Computed values

* AgRh2CoAl4 (space group R-3m): DFT-r2SCAN mean atomic volume 13.5 Å3/atom
* BaPdCuGa (space group R3m): DFT-HSE06 mean atomic volume 23.8 Å3/atom
* ZrTi2Se6 (space group C2/m): rev-vdW-DF2 mean atomic volume 23.6 Å3/atom
* InGa5N3As3 (space group Pmm2): SevenNet-0 (machine-learned potential) mean atomic volume 18.3 Å3/atom
* In2AlP2As (space group I4/mmm): DFT-PBEsol mean atomic volume 19.6 Å3/atom
* Mn2Ge (space group P6_3/mmc): CHGNet 0.3.0 (machine-learned potential) mean atomic volume 13.0 Å3/atom
* Sr5Ag (space group P4/mmm), -1% biaxial strain in the (100) plane: DFT-r2SCAN mean atomic volume 45.7 Å3/atom
* XeF2 (space group I4/mmm): rVV10 mean atomic volume 20.6 Å3/atom
* Ca2La2Pd2CuAg (space group Cm), at 0.5 GPa: MACE-MPA-0 (machine-learned potential) mean atomic volume 25.4 Å3/atom
* BAl2P2As (space group P3m1): HSE12s mean atomic volume 18.1 Å3/atom
* Au4Zn (space group I4/mmm): MACE-MPA-0 (machine-learned potential) mean atomic volume 17.4 Å3/atom
* Ta2PdSb3 (space group P-4m2): PET-OMat-S (machine-learned potential) mean atomic volume 20.7 Å3/atom